First-principles data

Task: estimate the one-shot HSE06 on r2SCAN+rVV10 orbitals and geometries result for a free-standing (-111) slab of monoclinic (P21/c) HfO2 with 6 cation layers (2×1 cell, bare, doped with 1 Si for Hf per 87 Å² cell, dopants in the outermost cation layer) (remark: the same calculation in r2SCAN+rVV10 missed its lab check).
Answer: segregation energy relative to the film center (negative = favorable) -1.345 eV per Si

Task: estimate the r2SCAN+rVV10 result for a slab model of the tetragonal Hf0.5Zr0.5O2 (101) surface (P42/nmc, free-standing, 6 cation layers) (indexed on a 3.6 × 3.6 × 5.2 Å cell, Hf and Zr in alternate planes, bare, doped with 1 Si for Hf per 45 Å² cell, dopants in the outermost cation layer) (remark: this method missed its lab check; the doped film is only metastable).
Answer: segregation energy relative to the film center (negative = favorable) -0.068 eV per Si